At the RPBE//rev-vdW-DF2 level, the reaction AlH3(N(CH3)3)* → AlH2(N(CH3)3)* + H* on Rh(111) precovered with 1.3 hfac per nm² (1.57 nm² cell, hfac: hexafluoroacetylacetonate) (remark: it may split as it lands) shows an activation barrier relative to the adsorbed reactant of 0.08 eV.
According to RPBE//rev-vdW-DF2, the reaction RhCl(CO)2* → Rh(CO)2* + Cl* on Si-terminated MnP-type RhSi(011) (axes b < a < c) precovered with 7.6 CH3 per nm² (1.58 nm² cell) (remark: the surface itself rearranges; the layer rearranges into a higher form than its reference, and a lower one may exist; the barrier may be too high, as the path starts above the reactants' lowest state; the search may have missed a lower arrangement of the layer; the reactant is unbound in this method, so this means little) has an activation barrier relative to the adsorbed reactant of 0.64 eV.